Calculated properties

1. Si0.74B0.16Mg0.1OxNy glass (N/(N+O) = 0.56): r2SCAN with HSE06's shift (remark: a learned potential made the glass) calculated optical band gap (Tauc) 5.106 eV, n(633 nm) 1.774
2. TiO2-SrO-ZrO2-HfO2 glass (22 mol% SrO, 15 mol% ZrO2 and 9 mol% HfO2, balance TiO2): r2SCAN with HSE06's shift (remark: a learned potential made the glass) calculated optical band gap (Tauc) 4.377 eV, n(633 nm) 2.152
3. Ti0.83Pb0.17O1.83 glass: r2SCAN with HSE06's shift (remark: a learned potential made the glass) calculated optical band gap (Tauc) 3.823 eV, n(633 nm) 2.410
4. As40Ge19Se41 glass: r2SCAN with HSE06's shift (remark: a learned potential made the glass; this method failed a lab check: Tauc gap, between like materials) calculated optical band gap (Tauc) 1.313 eV
5. Hf0.8Y0.11Lu0.09O1.9 glass: r2SCAN with HSE06's shift (remark: a learned potential made the glass) calculated optical band gap (Tauc) 5.625 eV, n(633 nm) 2.059
6. Zr0.53La0.47OxNy glass (N/(N+O) = 0.3): r2SCAN with HSE06's shift (remark: a learned potential made the glass) calculated optical band gap (Tauc) 3.332 eV, n(633 nm) 2.332
7. Si0.2Te0.8 glass: r2SCAN with HSE06's shift (remark: a learned potential made the glass; this method failed a lab check: Tauc gap, between like materials) calculated optical band gap (Tauc) 0.891 eV
8. amorphous Zr80Si10Ta10 oxide: r2SCAN with HSE06's shift (remark: a learned potential made the glass) calculated optical band gap (Tauc) 4.993 eV, n(633 nm) 2.149
9. Hf0.67Al0.25Zr0.08OxNy glass (N/(N+O) = 0.48): r2SCAN with HSE06's shift (remark: a learned potential made the glass) calculated optical band gap (Tauc) 3.360 eV, n(633 nm) 2.357
10. P8S12Sb55Se25 glass: r2SCAN with HSE06's shift (remark: a learned potential made the glass; this method failed a lab check: Tauc gap, between like materials) calculated optical band gap (Tauc) 0.606 eV
11. Al0.42Ba0.34B0.24OxNy glass (N/(N+O) = 0.11): r2SCAN with HSE06's shift (remark: a learned potential made the glass) calculated optical band gap (Tauc) 4.642 eV, n(633 nm) 1.724
12. As31Ge9Te60 glass: r2SCAN with HSE06's shift (remark: a learned potential made the glass; this method failed a lab check: Tauc gap, between like materials) calculated optical band gap (Tauc) 0.690 eV
13. Al0.84Si0.16O1.58 glass: r2SCAN with HSE06's shift (remark: a learned potential made the glass) calculated optical band gap (Tauc) 5.773 eV, n(633 nm) 1.641
14. amorphous Al78B10Li7Si5 oxide: r2SCAN with HSE06's shift (remark: a learned potential made the glass) calculated optical band gap (Tauc) 5.842 eV, n(633 nm) 1.637
15. amorphous Zr82Y18 oxide: r2SCAN with HSE06's shift (remark: a learned potential made the glass) calculated optical band gap (Tauc) 5.145 eV, n(633 nm) 2.157
16. amorphous Ta57Ti33Si10 oxide: r2SCAN with HSE06's shift (remark: a learned potential made the glass) calculated optical band gap (Tauc) 4.443 eV, n(633 nm) 2.089
17. amorphous Mg31Al30Si26B13 oxide: r2SCAN with HSE06's shift (remark: a learned potential made the glass) calculated optical band gap (Tauc) 5.866 eV, n(633 nm) 1.596
18. HfO2-Al2O3-TiO2-SrO glass (16.4 mol% TiO2, 14.2 mol% SrO and 9.3 mol% Al2O3, balance HfO2): r2SCAN with HSE06's shift (remark: a learned potential made the glass) calculated optical band gap (Tauc) 4.528 eV, n(633 nm) 2.024
19. Si0.52B0.37Mg0.11OxNy glass (N/(N+O) = 0.17): r2SCAN with HSE06's shift (remark: a learned potential made the glass) calculated optical band gap (Tauc) 6.037 eV, n(633 nm) 1.570
20. SiO2-CaO glass (44 mol% CaO, balance SiO2): r2SCAN with HSE06's shift (remark: a learned potential made the glass) calculated optical band gap (Tauc) 6.341 eV, n(633 nm) 1.601
21. Ge18Sb52Se10Te20 glass: r2SCAN with HSE06's shift (remark: a learned potential made the glass; this method failed a lab check: Tauc gap, between like materials) calculated optical band gap (Tauc) 0.401 eV
22. Ge15Se67Te18 glass: r2SCAN with HSE06's shift (remark: a learned potential made the glass; this method failed a lab check: Tauc gap, between like materials) calculated optical band gap (Tauc) 1.234 eV
23. As26Ge36Te38 glass: r2SCAN with HSE06's shift (remark: a learned potential made the glass; this method failed a lab check: Tauc gap, between like materials) calculated optical band gap (Tauc) 0.513 eV
24. As0.1Se0.9 glass: r2SCAN with HSE06's shift (remark: a learned potential made the glass; this method failed a lab check: Tauc gap, between like materials) calculated optical band gap (Tauc) 1.543 eV
25. As34Ge29S37 glass: r2SCAN with HSE06's shift (remark: a learned potential made the glass; this method failed a lab check: Tauc gap, between like materials) calculated optical band gap (Tauc) 1.396 eV
26. Si0.84Al0.16OxNy glass (N/(N+O) = 0.6): r2SCAN with HSE06's shift (remark: a learned potential made the glass) calculated optical band gap (Tauc) 4.899 eV, n(633 nm) 1.859
27. Ge20S15Sb22Se43 glass: r2SCAN with HSE06's shift (remark: a learned potential made the glass; this method failed a lab check: Tauc gap, between like materials) calculated optical band gap (Tauc) 1.392 eV
28. amorphous As7Se73S20: r2SCAN with HSE06's shift (remark: a learned potential made the glass; this method failed a lab check: Tauc gap, between like materials) calculated optical band gap (Tauc) 1.567 eV
29. amorphous Y73Hf21Al6 oxynitride with 40% N: r2SCAN with HSE06's shift (remark: a learned potential made the glass) calculated optical band gap (Tauc) 3.288 eV, n(633 nm) 2.279
30. Ta0.77La0.23O2.27 glass: r2SCAN with HSE06's shift (remark: a learned potential made the glass) calculated optical band gap (Tauc) 4.780 eV, n(633 nm) 2.093
31. amorphous B57Ca18Si16Al9 oxide: r2SCAN with HSE06's shift (remark: a learned potential made the glass) calculated optical band gap (Tauc) 6.972 eV, n(633 nm) 1.551
32. Si0.86Ca0.08B0.06OxNy glass (N/(N+O) = 0.79): r2SCAN with HSE06's shift (remark: a learned potential made the glass) calculated optical band gap (Tauc) 4.579 eV, n(633 nm) 1.938